[DFT-r2SCAN] orthorhombic Mo3 O8 Pb1 (space group Immm, no. 71): mean Mo–neighbor distance (6 nearest neighbors) = 2.018 Å
[r2SCAN+D3(BJ)] monoclinic Mo1 S3 Se5 Ta2 W1 (space group Cm, no. 8): mean Mo–neighbor distance (6 nearest neighbors) = 2.505 Å, mean W–neighbor distance (6 nearest neighbors) = 2.516 Å
[r2SCAN+D3(BJ)] Mo2WVSe5Te3 (space group Pm): mean Mo–neighbor distance (6 nearest neighbors) = 2.620 Å, mean W–neighbor distance (6 nearest neighbors) = 2.565 Å